Rb2Na2TiTe4 (space group C222) was studied in DFT (r2SCAN), where its average high-frequency dielectric constant equals 4.101 and its mean long-wavelength refractive index equals 2.025.

Lu2CsF7 (space group Cmmm, #65) was studied in DFT (PBEsol), where its average high-frequency dielectric constant equals 2.374 and its mean long-wavelength refractive index equals 1.541.

Within DFT (PBEsol), CaPb4Te5 (space group I4/mmm, #139) (remark: doubtful) is found to have an average high-frequency dielectric constant of 23.04 and a mean long-wavelength refractive index of 4.800.

Within DFT (r2SCAN), Be2Cd2S3Se (space group Amm2, #38) is found to have an average high-frequency dielectric constant of 5.555 and a mean long-wavelength refractive index of 2.357.

In2Al3As5 (space group Imm2) was studied in DFT (PBEsol) (remark: doubtful), where its average high-frequency dielectric constant equals 11.26, its mean phonon thermal conductivity κph at a temperature of 300 K equals 15.64 W/(m K), its average lattice thermal conductivity of the isotopically pure crystal at room temperature equals 15.66 W/(m K) and its mean long-wavelength refractive index equals 3.355.

Within DFT (PBEsol), Cd2Si2P3Sb (space group C2, #5) (in the Cd2Si2P3As lattice) (remark: doubtful) is found to have an average high-frequency dielectric constant of 12.67 and a mean long-wavelength refractive index of 3.560.

Rb3Sc2AlSb3H3 (space group R3) was studied in DFT (PBEsol), where its average high-frequency dielectric constant equals 6.616 and its mean long-wavelength refractive index equals 2.572.

CuYSe2 (space group C2/m, #12) was studied in AK13, where its average high-frequency dielectric constant equals 7.516 and its mean long-wavelength refractive index equals 2.742.

YScSe2O6F2 (space group Pm) was studied in r2SCAN+D3(BJ)-ATM, where its average high-frequency dielectric constant equals 3.046 and its mean long-wavelength refractive index equals 1.745.

Within r2SCAN+D3(BJ), NbCuO3 (space group C2/m, #12) (+2.4% biaxial strain parallel to (001)) (remark: doubtful) is found to have an average high-frequency dielectric constant of 5.742 and a mean long-wavelength refractive index of 2.396.

Li3Na3H4At2 (space group C222, #21) was studied in DFT (r2SCAN), where its average high-frequency dielectric constant equals 3.906 and its mean long-wavelength refractive index equals 1.976.

PtBr3I (space group C2/m, #12) was studied in r2SCAN+D3(BJ) (remark: doubtful), where its average high-frequency dielectric constant equals 10.29 and its mean long-wavelength refractive index equals 3.208.

Within GAM, Y4Ba3O9 (space group R3, #146) is found to have an average high-frequency dielectric constant of 4.082, a mean long-wavelength refractive index of 2.020 and a refractive index difference ne − no of 0.020.

Within N12, HfSrO3 (space group Cmcm, #63) (in the SrPtO3 lattice) is found to have an average high-frequency dielectric constant of 4.295 and a mean long-wavelength refractive index of 2.072.

Within r2SCAN+D4, Bi4O7 (space group P-1, #2) (ε_biax = +3% in the (100) plane, all other strains zero) is found to have an average high-frequency dielectric constant of 5.939 and a mean long-wavelength refractive index of 2.437.

Within DFT (r2SCAN), HfCaN2 (space group P4/nmm, #129) is found to have an average high-frequency dielectric constant of 5.997, a mean long-wavelength refractive index of 2.449, a refractive index difference ne − no of 0.022 and a min. optical phonon freq. at Γ (imag. as negative) of 10.45 cm-1.

Within r2SCAN+D3(BJ)-ATM, ordered Sr0.25Ca0.75S (space group Cmmm, #65) is found to have an average high-frequency dielectric constant of 4.541 and a mean long-wavelength refractive index of 2.131.

AgLaNa2I6 (space group P-3m1, #164) was studied in DFT (r2SCAN), where its average high-frequency dielectric constant equals 2.660, its mean long-wavelength refractive index equals 1.631 and its refractive index difference ne − no equals 0.097.

AlSbO4 (space group P2/c) (on the lattice of AlVO4) was studied in r2SCAN+D3(BJ)-ATM, where its average high-frequency dielectric constant equals 3.583 and its mean long-wavelength refractive index equals 1.893.

Ba5Bi2OTe (space group P4/mmm) was studied in AK13, where its average high-frequency dielectric constant equals 7.228 and its mean long-wavelength refractive index equals 2.689.

Within DFT (PBEsol), Ga3AlBa2O8 (space group P1, #1) is found to have an average high-frequency dielectric constant of 3.382 and a mean long-wavelength refractive index of 1.839.

GaAl3Mg4As4O4 (space group P1, #1) was studied in r2SCAN+D3(BJ)-ATM, where its average high-frequency dielectric constant equals 6.582 and its mean long-wavelength refractive index equals 2.566.

BiLuO3 (space group R3c, #161) was studied in GAM, where its average high-frequency dielectric constant equals 5.067, its mean long-wavelength refractive index equals 2.251 and its refractive index difference ne − no equals -0.039.

Within DFT (PBEsol), RhIrP2S2 (space group P2_1, #4) is found to have an average high-frequency dielectric constant of 15.77 and a mean long-wavelength refractive index of 3.972.

Na2SbO3F (space group I4mm, #107) was studied in r2SCAN+D3(BJ), where its average high-frequency dielectric constant equals 2.829, its mean long-wavelength refractive index equals 1.682 and its refractive index difference ne − no equals -0.121.

Within r2SCAN+D3(BJ)-ATM, Y2SiGeO7 (space group P21/m) is found to have an average high-frequency dielectric constant of 3.245 and a mean long-wavelength refractive index of 1.801.

Within DFT (r2SCAN), SnAg3NaSe4 (space group P-43m, #215) (remark: doubtful) is found to have an average high-frequency dielectric constant of 5.469 and a mean long-wavelength refractive index of 2.339.

BeSrAsH (space group P3m1, #156) was studied in r2SCAN+D3(BJ)-ATM, where its average high-frequency dielectric constant equals 7.749 and its mean long-wavelength refractive index equals 2.784.

HfS2 (space group C2/m) was studied in r2SCAN+D3(BJ)-ATM, where its average high-frequency dielectric constant equals 8.413 and its mean long-wavelength refractive index equals 2.901. Experiment gives HfS2 (P-3m1) an electronic permittivity of 6.2 (in the basal plane, infrared reflectivity) and a refractive index of 2.49.

Within DFT (r2SCAN), Pb3S2Cl2 (space group C2/m, #12) is found to have an average high-frequency dielectric constant of 5.995 and a mean long-wavelength refractive index of 2.448.

Within DFT (PBEsol), NaBrF2 (space group P6_3/mmc, #194) (under 12 GPa) (remark: doubtful) is found to have an average high-frequency dielectric constant of 2.779 and a mean long-wavelength refractive index of 1.667.

InNaO2 (space group I-42d, #122) was studied in AK13, where its average high-frequency dielectric constant equals 2.947 and its mean long-wavelength refractive index equals 1.717.